Computed values

At the LAK on r2SCAN geometries level, an O atom (bonded to 3 Ga; 3.85 Å from the defect) at interstitial H (charge +1; as a hydroxyl; nearest metals Zn at 2.4 Å, Ga at 2.6 Å, Ga at 2.6 Å, Zn at 2.8 Å and Zn at 2.8 Å) in gallium zinc oxide (amorphous, 5 Ga per 1 Zn) (remark: such values missed their lab check; a learned potential made the glass) shows a ¹⁷O quadrupolar coupling constant C_Q of 4.94 MHz.